Computed values

With r²SCAN+rVV10, we obtain for MoW2S4Se2 (P-3m1) a formation energy of -0.58 eV per atom.

Calculations on SnBiSe3 (R-3) with r²SCANh yield a calculated smallest direct gap of 0.806 eV.

Calculations on Sc₃CoGa₃Ge₂ (P6̄2m, hexagonal) with DFT (PBEsol) yield a density of states within about 0.2 eV of the Fermi level of 0.304 states/eV per atom.

Calculations on half-Heusler ErNiBi (F4̄3m, cubic) with PBEsol+U+SOC yield a density of states within about 0.2 eV of the Fermi level of 0.067 states/eV per atom, a largest spin moment on one atom of 2.845 μB and a largest orbital moment on one atom, in size of 3.420 μB.

Calculations on Ag₂AlBO₄ (I4̄, tetragonal) with SevenNet-l3i5 (machine-learned potential) yield a lowest optical phonon at the zone centre (negative if imaginary) of 75.63 cm⁻¹.

With RPA@r²SCAN, we obtain for Sr₂ZnH₆ (P3̄m1, trigonal) (remark: doubtful: it includes the strain energy of another functional's geometry) a formation energy of -0.40 eV per atom.

With PET-OMAD-S (machine-learned potential), we obtain for Y₂S₂Te (I4/mmm, tetragonal) a formation energy of -1.66 eV per atom.

Calculations on C₂H₆Cl₅SeTa (Cmc2₁, orthorhombic) (biaxially strained by +1% in the (001) plane) with PET-OMat-S+D3(BJ) (machine-learned potential) yield a volume of 17.5 Å³ per atom.